[HSE06+D3(BJ)] ZrSn₃Te₄S₄ [P2/m]: density of states within about 0.4 eV of the Fermi level = 0.154 states/eV per atom